Computed values

crystal & space group & system & theory & electron affinity [eV] \\
\hline
(110) BiAsSe surface & Pnma & 5.2 Å film & mBEEF & 3.4 \\
MgHg2Zn2Te5 & R3m & (11-20) surface, 4.5 Å film & MS0 & 3.4 \\